According to HSE06-D3(BJ)//r2SCAN+rVV10, the reaction ZnCl2(en)* + 2 H* (on O) → Zn vacancy holding 2 H + ZnCl2(en)(g) (en = ethylenediamine) at a top Zn atom (originally bonded to 3 O) on clean w-ZnO(10-10) (1.34 nm² cell) (remark: not checked against measurements; a state may be metastable) has an energy change on desorption of the etch product of 3.49 eV.
At the HSE06-D3(BJ)//r2SCAN+rVV10 level, the reaction Al(HCOO)* + 2 F* → Al vacancy + AlF2(HCOO)(g) at a top Al atom (originally bonded to 5 F) on α-AlF3(01-12) at its fivefold-coordinated site (1.92 nm² cell) (remark: not checked against measurements) shows an energy change on desorption of the etch product of 5.94 eV.
At the rev-vdW-DF2//r2SCAN+rVV10 level, the reaction Mg(acac)2* → Mg vacancy + Mg(acac)2(g) at a top Mg atom (originally bonded to 5 Cl) on MgCl2 (10-14) surface (1.56 nm² cell) (remark: not checked against measurements) shows an energy change on desorption of the etch product of 2.29 eV.
At the RPBE//r2SCAN+rVV10 level, the reaction In(CH3)* + 2 F* → In vacancy + InF2(CH3)(g) at a top In atom (originally bonded to 3 O and 3 F) on fluorinated bixbyite In2O3(111), with 3.4 F per nm² (1.78 nm² cell) (remark: not checked against measurements; a state may be metastable) shows an energy change on desorption of the etch product of 2.24 eV.
At the ωB97M-V//r2SCAN+rVV10 level, the reaction Al(NMe2)* + 2 F* → Al vacancy + AlF2(NMe2)(g) at a top Al atom (originally bonded to 4 F and 2 O) on amorphous AlOF (a-AlOF) (in a rebuilt form of the surface, 1.39 nm² cell) (remark: not checked against measurements; one site of one small amorphous model) shows an energy change on desorption of the etch product of 5.58 eV.
According to ωB97M-V//r2SCAN+rVV10, the reaction AlH* + 2 F* → Al vacancy + AlHF2(g) at a top Al atom (originally bonded to 3 F and 3 O) on fluorinated (0001)-oriented alpha-phase Al2O3, fluorine areal density 10.2×10¹⁴ cm⁻² (in a rebuilt form of the surface, 1.37 nm² cell) (remark: not checked against measurements; a state may be metastable; the starting site has a lower form; the surface has many rebuilt forms, and lower ones may exist) has an energy change on desorption of the etch product of 4.34 eV.
According to rev-vdW-DF2//r2SCAN+rVV10, the reaction Hf(CH3)* + 3 F* → Hf vacancy + HfF3(CH3)(g) at a top Hf atom (originally bonded to already come out onto the surface, 6.3 Å from its site, and has 6 F) on F-terminated m-HfO2(-111) (18.3 F nm⁻²) (in a rebuilt form of the surface, 1.31 nm² cell) (remark: not checked against measurements; the surface has many rebuilt forms, and lower ones may exist; the surface is metastable, as it has a lower form) has an energy change on desorption of the etch product of 2.12 eV.
At the rev-vdW-DF2//r2SCAN+rVV10 level, the reaction In(hfac)* + 2 F* → In vacancy + InF2(hfac)(g) at a top In atom (originally bonded to 6 F) on InF3 (01-12) surface (1.17 nm² cell) (remark: not checked against measurements) shows an energy change on desorption of the etch product of 3.83 eV.
At the RPBE//r2SCAN+rVV10 level, the reaction Zr(OCH3)4* → Zr vacancy + Zr(OCH3)4(g) at a top Zr atom (originally bonded to already come out onto the surface, 6.4 Å from its site, and has 6 F) on F-terminated m-ZrO2(-111) (18.0 F nm⁻²) (in a rebuilt form of the surface, 1.33 nm² cell) (remark: not checked against measurements; includes a rearrangement of the surface; the surface has many rebuilt forms, and lower ones may exist; the surface is metastable, as it has a lower form) shows an energy change on desorption of the etch product of 0.21 eV.
According to rev-vdW-DF2//r2SCAN+rVV10, the reaction Zr(hfac)2* + 2 F* → ZrF2(hfac)2(g) at the added Zr atom (originally bonded to 6 F) on β-ZrF4(100) plus one ZrF4 formula unit (1.54 nm² cell) (remark: not checked against measurements) has an energy change on desorption of the etch product of 1.70 eV.
According to HSE06-D3(BJ)//r2SCAN+rVV10, the reaction Zr(C2H5)* + 3 F* → Zr vacancy + ZrF3(C2H5)(g) at a top Zr atom (originally bonded to already come out onto the surface, 6.4 Å from its site, and has 6 F) on F-terminated m-ZrO2(-111) (18.0 F nm⁻²) (in a rebuilt form of the surface, 1.33 nm² cell) (remark: not checked against measurements; includes a rearrangement of the surface; the surface has many rebuilt forms, and lower ones may exist; the surface is metastable, as it has a lower form) has an energy change on desorption of the etch product of 2.36 eV.
At the rev-vdW-DF2//r2SCAN+rVV10 level, the reaction La(acnac)* + 2 F* → La vacancy + LaF2(acnac)(g) (acnac = 4-iminopent-2-en-2-olate) at a top La atom (originally bonded to 9 F) on LaF3 (0001) surface (1.33 nm² cell) (remark: not checked against measurements) shows an energy change on desorption of the etch product of 5.04 eV.
At the ωB97M-V//r2SCAN+rVV10 level, the reaction Ga(CH3COO)3* → Ga vacancy + Ga(CH3COO)3(g) at a top Ga atom (originally bonded to 3 F and 2 O) on fluorinated β-Ga2O3(010), with 11.6 F per nm² (1.37 nm² cell) (remark: not checked against measurements; a state may be metastable; the surface is metastable, as it has a lower form) shows an energy change on desorption of the etch product of 5.74 eV.
At the rev-vdW-DF2//r2SCAN+rVV10 level, the reaction La(THF)* + 3 Cl* → La vacancy + LaCl3(THF)(g) at a top La atom (originally bonded to 8 Cl) on LaCl3 (10-10) surface (1.96 nm² cell) (remark: not checked against measurements) shows an energy change on desorption of the etch product of 4.39 eV.
According to rev-vdW-DF2//r2SCAN+rVV10, the reaction Zr(NMe2)* + 3 F* → ZrF3(NMe2)(g) at the added Zr atom (originally bonded to 6 F) on β-ZrF4(100) plus one ZrF4 formula unit (1.54 nm² cell) (remark: not checked against measurements) has an energy change on desorption of the etch product of 1.69 eV.
At the ωB97M-V//r2SCAN+rVV10 level, the reaction Ni(tfac)* + Cl* → Ni vacancy + NiCl(tfac)(g) (tfac = trifluoroacetylacetonate) at a top Ni atom (originally bonded to 5 Cl) on NiCl2 (10-14) surface (1.44 nm² cell) (remark: not checked against measurements) shows an energy change on desorption of the etch product of 3.07 eV.